At the r²SCAN level, tantalum pentoxide(010) (Cmmm) (slab thickness = 19.4 Å) shows an electron affinity of 4.5 eV. In the lab, Ta2O5 (phase not stated) shows an electron affinity of 3.3 eV.